DFT results

| Formula | Symmetry | System | Method | Remark | Result |
|---|---|---|---|---|---|
| ScAl3C3 | P63/mmc, hexagonal | uniaxial [0001] strain of -0.5% | CHGNet 0.3.0 (machine-learned potential) | - | energy relative to the unstrained structure 0.188 meV per atom; uniaxial stress σ (positive in tension) -0.963 GPa |
| ZnSnO3 | R32 | +2.4% biaxial strain in the (0001) plane | rigid-ion Morse (force field) | - | energy relative to the unstrained structure 11.99 meV per atom; average of the two in-plane principal stresses (tension taken as positive) 6.929 GPa |
| TaW | Cmmm, orthorhombic | uniaxial [100] strain of -3% | EAM (force field) | - | energy relative to the unstrained structure 11.14 meV per atom; uniaxial stress σ (positive in tension) -7.037 GPa |
| Cd5HgZn2Se8 | P3m1, trigonal | uniaxial [0001] strain of -1% | Stillinger-Weber (force field) | - | energy relative to the unstrained structure 0.659 meV per atom; uniaxial stress σ (positive in tension) -0.798 GPa |
| Ba2SrTi3O9 | Cmmm, orthorhombic | uniaxial [100] strain of -0.8% | SevenNet-l3i5 (machine-learned potential) | - | energy relative to the unstrained structure 0.653 meV per atom; uniaxial stress σ (positive in tension) -2.047 GPa |
| 2H-CuInO2 | - | (0001) in-plane biaxial strain of -2.4% | LDA | - | energy relative to the unstrained structure 9.811 meV per atom; average of the two in-plane principal stresses (tension taken as positive) -5.130 GPa |
| rhombohedral BaTiO3 | - | [0001] axis strained by +1.6%, remaining dimensions unchanged | rigid-ion Morse (force field) | doubtful | energy relative to the unstrained structure 3.313 meV per atom; uniaxial stress σ (positive in tension) 5.139 GPa |
| WMoSTe3 | P3m1, trigonal | uniaxial [1-100] strain of +2.4% | rev-vdW-DF2 | - | energy relative to the unstrained structure 5.633 meV per atom; uniaxial stress σ (positive in tension) 2.999 GPa |
| SiGe | P3m1 | +1.5% uniaxial strain along [0001] | GFN1-xTB (tight binding) | - | energy relative to the unstrained structure 2.160 meV per atom; uniaxial stress σ (positive in tension) 1.951 GPa |
| Hf4ZrSe10 | P-3m1 | -0.8% biaxial strain in the (0001) plane | SevenNet-l3i5+D3(BJ) (machine-learned potential) | - | energy relative to the unstrained structure 1.167 meV per atom; average of the two in-plane principal stresses (tension taken as positive) -0.967 GPa |
| AgInCl4 | C2/m | +0.75% biaxial strain in the (100) plane | PBE+D3(BJ) | - | energy relative to the unstrained structure 0.387 meV per atom; average of the two in-plane principal stresses (tension taken as positive) 0.430 GPa |
| SnSiGe2 | Pmm2, orthorhombic | (010) in-plane biaxial strain of -2% | GFN1-xTB (tight binding) | - | energy relative to the unstrained structure 6.042 meV per atom; average of the two in-plane principal stresses (tension taken as positive) -1.767 GPa |